Calculated properties

DFT-LDA run on CoAuSn₂ (P-3m1) finished: formation energy per atom = -0.23 eV per atom
MACE-MPA-0 (machine-learned potential) run on Zr4NiSn (I422) finished: formation energy per atom = -0.33 eV per atom
GGA-PBEsol run on MgSn2S3 (I4/mmm) finished: formation energy per atom = -0.76 eV per atom
GGA-PBEsol run on Rb₂PdAuF₆ (Fm-3m) finished: formation energy per atom = -1.74 eV per atom